regular Ge-Ge bond with an added O atom near the nitrided GeO2/Ge(001) interface, located in Ge, interface 2 at a distance of 1.1 Å by TASK (remark: one site in one model; a metastable level in HSE06; its rebonding leaves an atom further out short of a bond; the same calculation in HSE06 missed its lab check) => energy of the +2/+1 charge transition level above the valence-band maximum of germanium 0.15 eV